First-principles data

BaSrLuAsO6 in F-43m was studied in WC (remark: doubtful: it includes the strain energy of another functional's geometry), where its ΔE_mix vs. Fm-3m Ba₂LuAsO₆ and Fm-3m Sr₂LuAsO₆ equals 4.689 meV per atom.